According to r2SCAN, SrMg2Cu (space group R3m, rhombohedral) has a mass density of 3.045 g cm⁻³, an average nearest-neighbor distance of 2.872 Å, a lattice constant a of 4.710 Å, a lattice parameter c of 17.01 Å and a mean Cu-site bond distance (CN = 7) of 2.848 Å.
At the r2SCAN level, CdGeN2 (space group I-42d, tetragonal) shows a mass density of 6.778 g cm⁻³, an average nearest-neighbor distance of 1.964 Å, a lattice constant a of 4.920 Å, a lattice parameter c of 8.624 Å and a mean Cd-site bond distance (CN = 4) of 2.266 Å.
At the r2SCAN level, ordered TaAs0.25P0.75 (space group Cm, monoclinic) shows a mass density of 11.48 g cm⁻³, an average nearest-neighbor distance of 2.536 Å, a lattice constant a of 11.95 Å, a cell length b of 3.341 Å, a lattice parameter c of 6.732 Å and an angle β between the conventional lattice vectors a and c of 106.3 deg.
At the r2SCAN level, Sc2P (space group P4/nmm, tetragonal) shows a mass density of 3.616 g cm⁻³, an average nearest-neighbor distance of 2.707 Å, a lattice constant a of 3.902 Å, a lattice parameter c of 7.292 Å and a mean P-site bond distance (CN = 9) of 2.796 Å.